{"compound": "monoclinic S2 Se2 Ta1 Zr1", "space_group": "Pm, no. 6", "system": "freestanding sheet, 3 layers thick", "method": "r2SCAN+D3(BJ)", "calculated band gap Eg [eV]": 0.00}
{"compound": "trigonal As1 Ga5 In1 P5", "space_group": "P3m1, no. 156", "system": "As_In^{0}, 48-atom simulation cell", "method": "PBE+D3(BJ)", "calculated largest eigenvalue gap in the neighborhood of the Fermi level [eV]": 0.333, "calculated HOMO-LUMO gap [eV]": 0.333}
{"compound": "rhombohedral Al1 In1 N2", "space_group": "R3m, no. 160", "system": "S_N (next to 1 Al and 3 In), substituted fraction x = 1/14", "method": "r²SCAN", "calculated largest eigenvalue gap in the neighborhood of the Fermi level [eV]": 1.119, "calculated HOMO-LUMO gap [eV]": 0.000, "observed": "Al0.5In0.5N (alloy, wurtzite, P63mc): optical gap = 2.56 eV (film, sputtered on sapphire, degenerate n-type 10^20-10^21 cm-3, Burstein-Moss shifted)"}
{"compound": "Ti", "system": "(11-20) thin film, ≈9-Å-thick layer", "method": "GGA-PBE", "lattice constant a [Å]": 4.643, "cell length b [Å]": 5.080, "mean nearest-neighbor separation [Å]": 2.761, "thickness t measured between outermost atomic centres [Å]": 7.114}